DFT results

We ran r2SCAN shifted to the HSE06 gap on Li4PtSiO6 (space group No. 5) and found that its static index of refraction (electronic only) is 2.01, its high-frequency dielectric constant is 4.04, its RI at 589 nm is 2.06, its static electronic birefringence is 0.175, its birefringence value (Δn) at λ = 589 nm is 0.200 and its ν_d is 28. We ran r2SCAN shifted to the HSE06 gap on Li2EuGeS4 (space group No. 121) and found that its static index of refraction (electronic only) is 2.18, its high-frequency dielectric constant is 4.74, its RI at 589 nm is 2.32, its static electronic birefringence is 0.030, its birefringence value (Δn) at λ = 589 nm is 0.045 and its direct absorption onset at α = 1 μm⁻¹ is 2.23 eV. When HfZrO4 (space group No. 2) is calculated with r2SCAN shifted to the HSE06 gap, the static index of refraction (electronic only) is 2.09, the high-frequency dielectric constant is 4.37, the RI at 589 nm is 2.13, the static electronic birefringence is 0.075, the birefringence value (Δn) at λ = 589 nm is 0.081 and the ν_d is 44. When BaAg2SnSe4 (space group No. 23) is calculated with r2SCAN+rVV10 shifted to the HSE06 gap, the static index of refraction (electronic only) is 2.66, the high-frequency dielectric constant is 7.08, the RI at 589 nm is 3.01, the static electronic birefringence is 0.213, the birefringence value (Δn) at λ = 589 nm is 0.323 and the direct absorption onset at α = 1 μm⁻¹ is 2.06 eV. When RbKNa2Te2 (space group P4mm) is calculated with r2SCAN+rVV10 shifted to the HSE06 gap, the static index of refraction (electronic only) is 2.03, the high-frequency dielectric constant is 4.14, the RI at 589 nm is 2.17, the static electronic birefringence is 0.025, the birefringence value (Δn) at λ = 589 nm is 0.031 and the ν_d is 9.5. When cubic KSbO3 is calculated with r2SCAN shifted to the HSE06 gap, the static index of refraction (electronic only) is 1.76, the high-frequency dielectric constant is 3.11, the RI at 589 nm is 1.79, the ν_d is 38, the direct absorption onset at α = 1 μm⁻¹ is 4.27 eV and the theoretical absorption onset relative to the band gap is 0.39 eV. We ran r2SCAN+rVV10 shifted to the HSE06 gap on GaPSe2S2 (space group No. 16) and found that its static index of refraction (electronic only) is 2.28, its high-frequency dielectric constant is 5.18, its RI at 589 nm is 2.39, its static electronic birefringence is 0.154, its birefringence value (Δn) at λ = 589 nm is 0.164 and its ν_d is 13. We ran r2SCAN+rVV10 shifted to the HSE06 gap on SrHAt (space group No. 129) and found that its static index of refraction (electronic only) is 2.13, its high-frequency dielectric constant is 4.56, its RI at 589 nm is 2.23, its static electronic birefringence is 0.004, its birefringence value (Δn) at λ = 589 nm is 0.020 and its ν_d is 17. When ZrS2 (space group P63/mmc) is calculated with r2SCAN+rVV10 shifted to the HSE06 gap, the static index of refraction (electronic only) is 2.72, the high-frequency dielectric constant is 7.41, the RI at 589 nm is 3.17, the static electronic birefringence is 0.358, the birefringence value (Δn) at λ = 589 nm is 0.432 and the direct absorption onset at α = 1 μm⁻¹ is 2.31 eV. As measured, ZrS2 (P-3m1) has a refractive index of 1.74 (along c) and an electronic permittivity of 9.23 (in the basal plane, infrared reflectivity). When C4HN5 (space group No. 14) is calculated with r2SCAN+rVV10 shifted to the HSE06 gap, the static index of refraction (electronic only) is 1.79, the high-frequency dielectric constant is 3.22, the RI at 589 nm is 1.84, the static electronic birefringence is 0.405, the birefringence value (Δn) at λ = 589 nm is 0.440 and the ν_d is 25. When Ba2SrBi6Ta6O27 (space group No. 71) is calculated with r2SCAN shifted to the HSE06 gap, the static index of refraction (electronic only) is 2.25, the high-frequency dielectric constant is 5.06, the RI at 589 nm is 2.32, the static electronic birefringence is 0.051, the birefringence value (Δn) at λ = 589 nm is 0.055 and the ν_d is 26. We ran r2SCAN+U shifted to the HSE06 gap on Sr3CoO5 (space group I4/mcm) and found that its static index of refraction (electronic only) is 2.12, its high-frequency dielectric constant is 4.50, its RI at 589 nm is 2.87, its static electronic birefringence is 0.127, its birefringence value (Δn) at λ = 589 nm is 0.977 and its direct absorption onset at α = 1 μm⁻¹ is 2.09 eV. We ran r2SCAN shifted to the HSE06 gap on CaSnO3 (space group Cmcm) and found that its static index of refraction (electronic only) is 1.92, its high-frequency dielectric constant is 3.69, its RI at 589 nm is 1.95, its static electronic birefringence is 0.067, its birefringence value (Δn) at λ = 589 nm is 0.069 and its ν_d is 39. We ran r2SCAN shifted to the HSE06 gap on Rb3AmF8 (space group I4/mmm) and found that its static index of refraction (electronic only) is 1.58, its high-frequency dielectric constant is 2.49, its RI at 589 nm is 1.62, its static electronic birefringence is 0.014, its birefringence value (Δn) at λ = 589 nm is 0.026 and its direct absorption onset at α = 1 μm⁻¹ is 3.13 eV. When Gd3NbO4S3 (space group No. 33) is calculated with r2SCAN shifted to the HSE06 gap, the static index of refraction (electronic only) is 2.45, the high-frequency dielectric constant is 5.98, the RI at 589 nm is 2.56, the static electronic birefringence is 0.039, the birefringence value (Δn) at λ = 589 nm is 0.045 and the ν_d is 17. When TlPbBiCl6 (space group P-31c) is calculated with r2SCAN shifted to the HSE06 gap+SOC, the static index of refraction (electronic only) is 2.04, the high-frequency dielectric constant is 4.17, the RI at 589 nm is 2.15, the static electronic birefringence is 0.036, the birefringence value (Δn) at λ = 589 nm is 0.036 and the ν_d is 11.